r²SCAN with HSE06 band edges predicts that O-site C (C_O) in baddeleyite (ZrO2) (Wyckoff 4e, x = 0.43, y = 0.17, z = 0.66) (remark: further charges may be stable) has a classical ΔEb for nonradiative electron capture at charge +4 of 0.61 eV. r²SCAN with HSE06 band edges predicts that Te-site Sn (Sn_Te) in alpha-TeO2 (remark: further charges may be stable) has a classical barrier ΔEb for non-radiative hole capture in the -1 charge state of 0.38 eV.